First-principles data

The (101) face of Ta5RhPt4 (P4/mmm, no. 123) (11.1 Å film) was studied in DFT-HSE06 (remark: doubtful: it includes the strain energy of another functional's geometry), where its surface energy equals 3.02 J/m².
The (11-20) surface of LiO (P-6m2) (6.2 Å film) was studied in r²SCAN+D4, where its surface energy equals 1.10 J/m².